Simulation summary

crystal; symmetry; method; heat of formation [eV per atom]
tetragonal AsLaORu; P4/nmm; r2SCAN; -2.10
Ta(PO4)2; Pnma; r2SCAN; -2.36